Computed values

PET-OMat-S (machine-learned potential) gives Pd<sub>2</sub>RuMg in P4/mmm, #123 (remark: without LO-TO splitting) a highest zone-center phonon frequency of 289 cm-1.